Computed values

Compound  Space group  Case  Method  Remark  Surface energy [J/m²]
LaRh₅P₂(0 0 1) slab  Immm  -  r²SCAN  -  1.9
h-ZrRuAs(112̄1) slab  -  -  r²SCAN  -  1.5
Ba₂LaInSe₅(0 1 0) slab  Cmc2₁  -  r2SCAN+rVV10  -  0.5
ilmenite-type NiMnO3  R-3  (0001) surface  r²SCAN  -  1.0
Ca4As2Se  I-42d  (100) surface  r²SCAN  may be polar  1.0
Mg₂Sn₂AsP₃(1 0 0) slab  C2  -  r2SCAN+rVV10  may be polar  1.1
Ti₂FeRu₂Rh₃B₂(1 1 1) slab  Pbam  -  r²SCAN  -  2.8
Sc₂Pt₃Si₅(1 3 2) slab  Cmc2₁  -  r²SCAN  -  1.2
Cs2GeTe3O12  R-3m  (11-23) surface  r²SCAN  may be polar  1.1
(XeF2)(IF5)  I4/m  (123) surface  r2SCAN+rVV10  -  0.2
Li₄Ta₃NbO₁₂(101̄7) slab  R3  -  r²SCAN  -  1.3
Ta₃S₄(112̄0) slab  P6₃/m  -  r²SCAN  -  0.9